- Ti2TaSb (No. 40): r2SCAN+rVV10 magnetic moment per atom 0.41 μ_B/atom
- Pb4Cu2O5 (No. 15): r2SCAN+U magnetic moment per atom 0.00 μ_B/atom
- ruthenium tetraboride (RuB4) (No. 137): HSE06 magnetic moment per atom 0.00 μ_B/atom
- Tb2GeSiH2 (No. 38): PBEsol (remark: 4f moments left out) magnetic moment per atom 0.00 μ_B/atom
- LiMoAsO4F2 (No. 18): r2SCAN+rVV10 magnetic moment per atom 0.00 μ_B/atom
- SiS2 (I-42d): HSE06 magnetic moment per atom 0.00 μ_B/atom
- Ti2Nb6B (No. 63): PBEsol magnetic moment per atom 0.00 μ_B/atom
- MgZnBe2Te4 (I-4): r2SCAN magnetic moment per atom 0.00 μ_B/atom
- Tl3Te4 (I-43d): r2SCAN+rVV10 magnetic moment per atom 0.00 μ_B/atom
- Cs8Te (No. 87): r2SCAN magnetic moment per atom 0.00 μ_B/atom
- CsTaW6SbO24(NO2) (R3): r2SCAN+U magnetic moment per atom 0.00 μ_B/atom
- NiHf2S4 (No. 227): r2SCAN magnetic moment per atom 0.00 μ_B/atom
- AlN (Pmn21): r2SCAN magnetic moment per atom 0.00 μ_B/atom
- YAcSb2Te2 (No. 99): r2SCAN+rVV10 magnetic moment per atom 0.00 μ_B/atom
- BaLa2Hf(BO3)4 (No. 2): r2SCAN magnetic moment per atom 0.00 μ_B/atom
- spinel magnesium scandium sulfide: r2SCAN magnetic moment per atom 0.00 μ_B/atom
- β-GaS (P63/mmc): HSE06+D3 magnetic moment per atom 0.00 μ_B/atom
- InPaO3 (No. 221): r2SCANh magnetic moment per atom 0.00 μ_B/atom
- CsGaHf2O6 (No. 63): r2SCANh magnetic moment per atom 0.00 μ_B/atom
- AlTi4Si2N8 (No. 186): r2SCAN magnetic moment per atom 0.00 μ_B/atom
- Bi2CdSe2S2 (No. 166): r2SCAN+D4 magnetic moment per atom 0.00 μ_B/atom
- Na3LiBe2F8 (No. 15): PBEsol magnetic moment per atom 0.00 μ_B/atom
- Hf4WO11 (C2): HSE06 magnetic moment per atom 0.00 μ_B/atom
- Mg4RhAu6Ga6 (No. 229): r2SCAN magnetic moment per atom 0.00 μ_B/atom
- beryllium arsenide (Be3As2) (No. 206): r2SCAN magnetic moment per atom 0.00 μ_B/atom
- GaSiCN (No. 24): r2SCAN magnetic moment per atom 0.00 μ_B/atom
- NaHoS2 (No. 166): r2SCAN+rVV10 (remark: 4f moments left out) magnetic moment per atom 0.00 μ_B/atom
- Sc2HfS4 (No. 12): r2SCAN+rVV10 magnetic moment per atom 0.00 μ_B/atom
- Ti2Ni2In (No. 127): r2SCAN magnetic moment per atom 0.00 μ_B/atom
- yttrium titanium tantalate (YTiTaO6) (No. 147): r2SCANh magnetic moment per atom 0.00 μ_B/atom
- Ni2H (No. 58): r2SCAN magnetic moment per atom 0.24 μ_B/atom
- CaYC (No. 160): rev-vdW-DF2 magnetic moment per atom 0.00 μ_B/atom